Computed values

We ran GGA-PBE on La₂ScInO₆ in No. 14 ([010]–[001] shear strain: +3.38%) and found that its theoretical Eg is 3.51 eV.

When KLaZr₂O₆ in No. 123 is calculated with LDA (remark: doubtful), the hole conductivity effective mass (directional harmonic mean) is 1.514 m0.